| Compound | Symmetry | Theory | Result |
|---|---|---|---|
| LiTlHPO3 | C2 | r2SCAN+rVV10 | ratio of bulk modulus to shear modulus 2.70; longitudinal sound velocity 2.96 km/s; transverse sound velocity 1.48 km/s; average acoustic velocity 1.66 km/s; TD 207 K; lower limit of lattice thermal conductivity 0.58 W/(m K) |
| Sr2AgGe | #11 | r2SCAN | interband imaginary permittivity ε″ at 0.5 eV 7.1; interband imaginary permittivity ε″ at 0.75 eV 9.1; interband imaginary permittivity ε″ at 1 eV 16; interband imaginary permittivity ε″ at 1.25 eV 15; interband imaginary permittivity ε″ at 1.5 eV 19; interband imaginary permittivity ε″ at 2 eV 14 |
| TlAgTiTe3 | #11 | r2SCAN+rVV10 | occupied Ti 3d band centre relative to the VBM -2.36 eV; Te 5s orbital occupancy per atom 1.8; occupied Te 5s band centre relative to the VBM -11.44 eV; Te 5p orbital occupancy per atom 4.5; occupied Te 5p band centre relative to the VBM -2.88 eV |
| In3Ga5O12 | #230 | HSE06 | computed direct band gap 3.39 eV; bandgap calculated with spin–orbit coupling (SOC) 3.39 eV |